gas-phase abstraction Ir(EtCp)(CO)2 + Cl → Ir(cyclo[C(CH2CH2)CHCHCHCH])(CO)2 + HCl by ωB97M-V//ωB97X-D3(BJ) (remark: this method missed its lab check on activation energies; the saddle lies below the separated products) => enthalpy of the doublet transition state relative to the separated reactants at 298 K -14.9 kJ mol⁻¹
gas-phase oxidative addition Ir(hfac)(CO) + N2H4 → Ir(hfac)(NH2)2(CO), hfac: hexafluoroacetylacetonate by r2SCAN-D4//ωB97X-D3(BJ) (remark: the same calculation in ωB97M-V missed its lab check on activation energies; spin-contaminated) => ΔH‡ (298 K, singlet path, vs. separated reactants) -56.5 kJ mol⁻¹
the gas-phase abstraction Mo((CH3)3CN)2Cl2 + OH → Mo(CH3C(CH2)(CH3)N)((CH3)3CN)Cl2 + H2O by r2SCAN-D4//ωB97X-D3(BJ) (remark: the same calculation in ωB97M-V missed its lab check on activation energies) => enthalpy of the doublet transition state relative to the separated reactants at 298 K -34.9 kJ mol⁻¹
gas-phase conversion of SiHCl(OCH$_{3}$)$_{2}$ to SiH(OCH$_{3}$)$_{3}$ via protonolysis by CH$_{3}$OH with release of HCl by ωB97M-V//ωB97X-D3(BJ) (remark: this method missed its lab check on activation energies) => ΔH‡ (298 K, singlet path, vs. separated reactants) 44.4 kJ mol⁻¹
gas-phase conversion of Si(CH$_{3}$)$_{4}$ to SiI(CH$_{3}$)$_{3}$ via protonolysis by HI with release of CH$_{4}$ by CCSD(T)//ωB97X-D3(BJ) (remark: the same calculation in ωB97M-V missed its lab check on activation energies; its basis overbinds saddles with such heavy atoms, so the barrier is probably too low) => ΔH‡ (298 K, singlet path, vs. separated reactants) 143.3 kJ mol⁻¹
gas-phase ligand exchange Cu(iPr-amd) + SiCl4 → CuCl + SiCl3N(C(CH3)(NCH(CH3)2))(CH(CH3)2), iPr-amd: N,N'-diisopropylacetamidinate by PW6B95-D3(BJ)//ωB97X-D3(BJ) (remark: not checked against measurements) => ΔH‡ (298 K, singlet path, vs. separated reactants) -9.0 kJ mol⁻¹
gas-phase conversion of TaCl$_{3}$I$_{2}$ to TaCl$_{2}$I$_{3}$ via protonolysis by HI with release of HCl by PW6B95-D3(BJ)//ωB97X-D3(BJ) (remark: the same calculation in ωB97M-V missed its lab check on activation energies) => ΔH‡ (298 K, singlet path, vs. separated reactants) 20.1 kJ mol⁻¹
gas-phase conversion of ZnH(C$_{2}$H$_{5}$) to ZnH$_{2}$ via protonolysis by H$_{2}$ with release of C$_{2}$H$_{6}$ by PW6B95-D3(BJ)//ωB97X-D3(BJ) (remark: the same calculation in ωB97M-V missed its lab check on activation energies) => ΔH‡ (298 K, singlet path, vs. separated reactants) 163.6 kJ mol⁻¹
vapor-phase conversion of Al(CH$_{3}$)$_{2}$Cl to Al(CH$_{3}$CH(CH$_{3}$)O)(CH$_{3}$)Cl by protonolysis with CH$_{3}$CH(CH$_{3}$)OH (byproduct CH$_{4}$) by ωB97M-V//ωB97X-D3(BJ) (remark: this method missed its lab check on activation energies) => ΔH‡ (298 K, singlet path, vs. separated reactants) -26.6 kJ mol⁻¹
gas-phase abstraction Rh(C5H4Et)(CO)2 + NH$_{2}$ -> Rh(cyclo[C(CH$_{2}$CH$_{2}$)CHCHCHCH])(CO)$_{2}$ + NH$_{3}$ by PW6B95-D3(BJ)//ωB97X-D3(BJ) (remark: the same calculation in ωB97M-V missed its lab check on activation energies) => enthalpy of the doublet transition state relative to the separated reactants at 298 K 21.6 kJ mol⁻¹
reaction Co(CH$_{2}$CHCH$_{2}$)(CO)$_{3}$(g) + SiHCl$_{3}$(g) → Co(SiCl$_{3}$)(CO)$_{3}$(g) + CH$_{3}$CHCH$_{2}$(g) by r2SCAN-D4//ωB97X-D3(BJ) (remark: not checked against measurements; part of the path wasn't followed, so the barrier may be higher) => ΔH‡ (298 K, singlet path, vs. separated reactants) 72.8 kJ mol⁻¹
gas-phase ligand exchange SiH3N(CH3)2 + Si(CH3)3(N(CH3)2) → SiH2(N(CH3)2)2 + SiH(CH3)3 by PBE0-D3(BJ)//ωB97X-D3(BJ) (remark: not checked against measurements; part of the path wasn't followed, so the barrier may be higher) => ΔH‡ (298 K, singlet path, vs. separated reactants) 93.6 kJ mol⁻¹
the gas-phase reaction MoO2(acac)2 + cyclo[NHSiH2NHSiH2] → MoO(cyclo[NSiH2NHSiH2])(acac)2(OH), second reactant: a molecular model of a silazane ring of two Si; surface modeled: silicon nitride; acac: acetylacetonate by r2SCAN-D4//ωB97X-D3(BJ) (remark: not checked against measurements; a structure keeps a stray imaginary mode) => ΔH‡ (298 K, singlet path, vs. separated reactants) 103.2 kJ mol⁻¹
the gas-phase oxidative addition RhCl(PF3) + H2S → RhH(SH)Cl(PF3) by PBE0-D3(BJ)//ωB97X-D3(BJ) (remark: the same calculation in ωB97M-V missed its lab check on activation energies) => activation enthalpy at 298 K relative to the separated reactants on the triplet surface 1.6 kJ mol⁻¹
gas-phase ligand exchange Ru(acac)2(CO)2 + Al(CH3)3 → Ru(acac)(CH3)(CO)2 + Al(acac)(CH3)2, acac: acetylacetonate by PW6B95-D3(BJ)//ωB97X-D3(BJ) (ωB97X-V for some structures) (remark: not checked against measurements) => ΔH‡ (298 K, singlet path, vs. separated reactants) 6.7 kJ mol⁻¹
gas-phase ligand exchange NiH(tmeda)Cl + SiH4 → NiH2(tmeda) + SiH3Cl, tmeda: tetramethylethylenediamine by PW6B95-D3(BJ)//ωB97X-D3(BJ) (remark: not checked against measurements; a ground state's spin is unsure) => ΔH‡ (298 K, singlet path, vs. separated reactants) 70.4 kJ mol⁻¹